First-principles data

- LiSmS₂ in P4/mmm: GGA-PBEsol total magnetic moment per atom 1.25 μ_B/atom
- Ba2InP2 in Cmc21, +1% biaxial strain in the (001) plane: GGA-PBEsol volume per atom 31.0 Å³ per atom